Calculations on Bi6CrO12 [R-3] with r2SCAN (remark: elastically unstable) yield an elastic constant (C15) of -1.5 GPa.